Computed values

Calculations on the (11-20) surface of Mg2Cd3Te5 (R3m) (4.6 Å film) with HSE yield a CBM depth below vacuum of 3.1 eV.
With r2SCAN+D3(BJ), we obtain for KCaAs(100) (P4/nmm) (10.1 Å slab) a CBM depth below vacuum of 2.0 eV.
With HISS, we obtain for an atomically thin sheet of plumboselite (Pb$_{3}$SeO$_{5}$) (1 monolayer) a CBM depth below vacuum of 1.9 eV.
Calculations on the (010) surface of K3Na2I5 (Immm) (3.4 Å film) with r2SCAN+D3(BJ)-ATM yield a CBM depth below vacuum of 1.3 eV.